{"compound": "V_O near the a-Al2O3/bixbyite-In2O3(001) interface", "system": "z = 0.1 Å into amorphous Al2O3, with z = 0 at interface 1", "method": "TASK", "remark": "one site in one model; shallow levels aren't counted; a nearby site is lower; a lower state of another sort isn't counted; includes a wider rearrangement of the stack; a lower structure may be missing", "lowest-energy charge state when the Fermi level lies at the valence band edge of bixbyite In2O3 [e]": 2, "energetically favoured charge state with the Fermi level at the CB edge of bixbyite-phase In2O3 [e]": 0.00}